Calculated properties

SnBiSbTe$_{4}$, freestanding sheet / BLYP / theoretical E$_{g}$ (direct): 0.978 eV
MoSeTe (P-3m1) / HSE03 / theoretical E$_{g}$ (direct): 1.421 eV
Cd7ZnS8 (P3m1) / PBEsol / theoretical E$_{g}$ (direct): 1.113 eV
HfZr2GeO8 (Amm2) / HSEsol / theoretical E$_{g}$ (direct): 4.234 eV